## Mg_4 on clean NiAl(110), most stable isomer lying flat on the surface
r2SCAN+rVV10 results
minimum intra-cluster Mg-Mg bond length: 3.11 Å
minimum distance to surface Ni atoms: 2.54 Å
Bader net charge on the supported cluster (positive = electron-deficient): 4.02 e
net spin magnetization of the cluster by Hirshfeld partitioning: 0.0 μB
adhesion energy of the cluster to the support, without cluster relaxation energy (positive = attractive): 7.72 eV

## orthorhombic antipolar Hf0.25Zr0.75O2 (space group No. 61, Pbca) containing yttrium on 12.5% of its cation sites and charge-balancing oxygen vacancies on 3.12% of its O sites, fully relaxed, single Zr21Hf7Y4O62 SQS
LDA results
short lattice constant of the pseudocubic cell: 5.039 Å
intermediate axis length of the pseudocubic unit cell: 5.086 Å
longest pseudocubic lattice parameter: 5.184 Å